First-principles data

formula; case; theory; remark; energy barrier with respect to the adsorbed state [eV]; TS energy relative to separated reactants [eV]; E(adsorbed products) − E(separated reactants) [eV]
methylated amorphous SiO2 (a model of SiOCH), with 2.8 Si-CH3 and 1.4 OH per nm², carrying the product of C-H* + RuO4 → C-(RuO4·H)*; reaction RuO2(OH)(μ-O)* + H2 → RuHO(OH)2(μ-O)*, surface cell area 1.45 nm²; rev-vdW-DF2//r2SCAN+rVV10; "not checked against measurements; one patch of a glass that a learned potential made; the slab may have a lower form"; 1.13; 1.08; -0.67